Computed values

Within transition-state theory on optB88-vdW//r2SCAN+rVV10, the reaction Hf(NMe2)4 → Hf(NMe2)3* + NMe2* (Hf(NMe2)4 = tetrakis(dimethylamido)hafnium) at a full inhibitor layer of aniline (bound by aniline + OH* → C6H6N* + H2O; 4.6 per nm²), less one molecule per cell, on hydroxylated monoclinic HfO₂(1̄11) surface with 2.3 terminal and 2.3 bridging OH groups per nm² (1.31 nm² cell, gas at 10 Pa) (remark: not checked against measurements; from a constrained structure, not a true saddle; with estimated vibrations) is found to have a log10 k_fwd (k_fwd in s⁻¹, adsorbed reactant) at 250 °C of -35.2. Within transition-state theory on HSE06-D3(BJ)//r2SCAN+rVV10, the reaction Cl* + Hf(NEtMe)4 → NEtMe* + HfCl(NEtMe)3 (Hf(NEtMe)4 = tetrakis(ethylmethylamido)hafnium) on (0001) surface of β-Si₃N₄ bearing 6.0 chlorine atoms and 6.0 NH groups per square nanometer (1.50 nm² cell, gas at 10 Pa) (remark: r2SCAN+rVV10 missed its lab check on sticking probabilities) is found to have an activation energy of the reaction from the adsorbed state, from the local Arrhenius slope at 250 °C of 2.55 eV, a log10 k_fwd (k_fwd in s⁻¹, adsorbed reactant) at 250 °C of -16.3, a log10(k_−1/s⁻¹) for the reverse step at 250 °C of -22.1 and a log10 of the reactive sticking probability at 250 °C of -28.5. Within transition-state theory on r2SCAN+rVV10, the reaction Ta(NMe2)5 → Ta(NMe2)4* + NMe2* (Ta(NMe2)5 = pentakis(dimethylamido)tantalum) at a full inhibitor layer of aniline (bound by aniline → C6H6N* + ½ H2; 5.4 per nm²) on bare Cu(111) (1.48 nm² cell, gas at 10 Pa) (remark: not checked against measurements; a higher saddle may lie on the way; a product has no bond to the surface, and might desorb; a surface atom is drawn up, over an unknown barrier; an unconfirmed saddle; the product can fall back, so it assumes a further step that takes 1 s; with estimated vibrations) is found to have a log10(net TOF / s⁻¹) at 150 °C, without competing reactions of -39.7, a log10(net TOF / s⁻¹) at 250 °C, without competing reactions of -35.0 and a log10(net TOF / s⁻¹) at 350 °C, without competing reactions of -31.7. The reaction MoCl5 → MoCl4* + Cl* (opening one of the surface's Si-O bonds) on SiO₂(101) (α-cristobalite, OCH₃ coverage 4.9 nm⁻²) (1.63 nm² cell) was studied in r2SCAN+rVV10, where its Bader charge of the reacting Si atom at the transition state equals 3.27 e, its Bader charge of the reacting O atom at the transition state equals -1.43 e, its Bader charge of the reacting Mo atom at the transition state equals 2.20 e and its Bader charge of the reacting Cl atom at the transition state equals -0.69 e. The reaction [C4H9S]* + Si(OH)(OtBu)3 → OH* + [C4H9S]Si(OtBu)3 (Si(OH)(OtBu)3 = tris(tert-butoxy)(hydroxy)silane) at a full inhibitor layer of butanethiol (bound by BuSH → C4H9S* + ½ H2; 5.7 per nm²), less one molecule per cell, on bare (0001) face of ruthenium (1.57 nm² cell, gas at 10 Pa) was studied in transition-state theory on rev-vdW-DF2//r2SCAN+rVV10 (remark: not checked against measurements; a surface atom is drawn up, over an unknown barrier; an inhibitor lifts off the surface, over an unknown barrier; from a constrained structure, not a true saddle; the final products' energy is unknown; with estimated vibrations), where its log10(net TOF / s⁻¹) at 150 °C, without competing reactions equals -82.9, its log10(net TOF / s⁻¹) at 250 °C, without competing reactions equals -67.5 and its log10(net TOF / s⁻¹) at 350 °C, without competing reactions equals -57.0. Within r2SCAN+rVV10, the reaction Ru(EtCp)(NC4H4) → C11H12NRu* + H* (by C-H scission, with the H going to the surface's N; Ru(EtCp)(NC4H4) = (ethylcyclopentadienyl)(pyrrolyl)ruthenium) on bare TiN(100) slab (1.16 nm² cell) (remark: this method missed its lab check on barriers; a lower, reacted state exists; crowded by its periodic images) is found to have an activation barrier from the adsorbed state of 0.99 eV. Within r2SCAN+rVV10, the reaction Zr(NMe2)4 → Zr(NMe2)4* (between the inhibitors; Zr(NMe2)4 = tetrakis(dimethylamido)zirconium) at a full inhibitor layer of butanethiol (bound by BuSH + OH* → C4H9S* + H2O; 3.0 per nm²), less one molecule per cell, on hydroxylated monoclinic ZrO₂ (1̄11) surface with a bridging OH density of 4.5 nm⁻² (1.33 nm² cell) (remark: not checked against measurements) is found to have a ΔE, separated reactants → adsorbed products of -1.92 eV. Within transition-state theory on optB88-vdW//r2SCAN+rVV10, the reaction Mo(MeCp)(CO)2(NO) → Mo(MeCp)(CO)2(NO)* (between the inhibitors; Mo(MeCp)(CO)2(NO) = dicarbonyl(methylcyclopentadienyl)(nitrosyl)molybdenum) at a full inhibitor layer of butanethiol (bound by BuSH → C4H9S* + ½ H2; 6.1 per nm²), less one molecule per cell, on bare (110) face of tungsten (1.48 nm² cell, gas at 10 Pa) (remark: not checked against measurements; from a constrained structure, not a true saddle; the reference layer relaxed to a lower form; the top may be a constrained point on the way into the layer; with estimated vibrations) is found to have a log10(net TOF / s⁻¹) at 150 °C, without competing reactions of -11.7, a log10(net TOF / s⁻¹) at 250 °C, without competing reactions of -9.9 and a log10(net TOF / s⁻¹) at 350 °C, without competing reactions of -8.6. The reaction MoCl5 → MoCl4* + Cl* (opening one of the surface's Si-Si bonds) on Si(110), with one H on each top Si atom (1.25 nm² cell) was studied in HSE06-D3(BJ)//r2SCAN+rVV10 (remark: not checked against measurements; other bonds change too), where its ΔE, separated reactants → adsorbed products equals -0.30 eV. Within optB88-vdW//r2SCAN+rVV10, the reaction MoOCl3* + H2 → MoHCl3(OH)* on amorphous MoO3 with 4.1 OH per nm² (a model of molybdenum's native oxide), carrying the product of MoOCl4 → MoOCl3* + Cl* (1.46 nm² cell) (remark: not checked against measurements; one patch of a glass that a learned potential made; the precursor's own reaction is doubtful) is found to have an activation barrier from the adsorbed state of 2.27 eV, an ETS relative to the separated reactants of 2.24 eV and a ΔE, separated reactants → adsorbed products of 1.15 eV. Within transition-state theory on r2SCAN+rVV10, Si(NCO)4 adsorbed on a full inhibitor layer of aniline (bound by aniline → C6H6N* + ½ H2; 2.6 per nm²) on bare Mo(110) (1.54 nm² cell) (remark: not checked against measurements; with estimated vibrations) is found to have an Arrhenius desorption activation energy of the intact molecule at 250 °C of 0.67 eV, a log10 of the prefactor of molecular desorption in s⁻¹ at 250 °C of 17.8, a lg(k_des/s⁻¹), molecular desorption, T = 150 °C of 9.7, a lg(k_des/s⁻¹), molecular desorption, T = 250 °C of 11.3 and a lg(k_des/s⁻¹), molecular desorption, T = 350 °C of 12.3.